| crystal | space group | system | theory | computed energy band gap [eV] |
|---|---|---|---|---|
| InGa2As2Sb | P3m1 | (11-20) surface, 8.4 Å film | DFT (LDA) | 0.80 |